DFT results

GeSiS3 in P21/c was studied in DFT-r2SCAN, where its ΔHf equals -0.52 eV/atom.